rhombohedral titanium beryllium carbide (Ti2Be2C3) [R-3m, no. 166]; phonons alone in r2SCAN, at 300 K; mean free path of electrons at 300 K in r2SCAN 20.2 nm
orthorhombic yttrium iron cobalt silicide (Y2FeCo3Si4) [C222, no. 21]; phonons alone in r2SCAN, at 300 K; mean free path of electrons at 300 K in r2SCAN 12.3 nm
orthorhombic intermetallic LaNiSn2 [Cmcm, no. 63]; phonons alone in r2SCAN, at 300 K; mean free path of electrons at 300 K in r2SCAN 7.4 nm
tetragonal intermetallic MgPd4Au3 [I4/mmm, no. 139]; phonons alone in r2SCAN, at 300 K; mean free path of electrons at 300 K in r2SCAN 32.6 nm
tetragonal calcium gallium nitride (CaGaN) [P4/nmm, no. 129]; phonons alone in r2SCAN, at 300 K; mean free path of electrons at 300 K in r2SCAN 17.8 nm
Hf3Be2C4 [R-3m]; phonons alone in r2SCAN, at 300 K; mean free path of electrons at 300 K in r2SCAN 21.5 nm
tetragonal hafnium titanium nitride (HfTiN2) [P4/mmm, no. 123]; phonons alone in r2SCAN, at 300 K; mean free path of electrons at 300 K in r2SCAN 3.0 nm
HoNiP [P63/mmc]; phonons alone in r2SCAN, at 300 K; mean free path of electrons at 300 K in r2SCAN 6.5 nm
V2MoH [I-4m2]; phonons alone in r2SCAN, at 300 K; mean free path of electrons at 300 K in r2SCAN 8.8 nm
Ni3AlTe2 [P63/mmc]; phonons alone in r2SCAN, at 300 K; mean free path of electrons at 300 K in r2SCAN 7.2 nm
tetragonal intermetallic SmMg3Bi [P4/nmm, no. 129]; phonons alone in r2SCAN, at 300 K; mean free path of electrons at 300 K in r2SCAN 7.6 nm
orthorhombic titanium niobium boride (TiNbB4) [Immm, no. 71]; phonons alone in r2SCAN, at 300 K; mean free path of electrons at 300 K in r2SCAN 16.2 nm
trigonal intermetallic RuRh3Be16Al4 [P3m1, no. 156]; phonons alone in r2SCAN, at 300 K; mean free path of electrons at 300 K in r2SCAN 19.8 nm
tetragonal intermetallic Y2Cu3Al5 [P4mm, no. 99]; phonons alone in r2SCAN, at 300 K; mean free path of electrons at 300 K in r2SCAN 11.0 nm
monoclinic magnesium nitride (Mg10N) [C2/m, no. 12]; phonons alone in r2SCAN, at 300 K; mean free path of electrons at 300 K in r2SCAN 15.5 nm
hexagonal intermetallic Tm2RuIr3 [P6_3/mmc, no. 194]; phonons alone in r2SCAN, at 300 K; mean free path of electrons at 300 K in r2SCAN 3.3 nm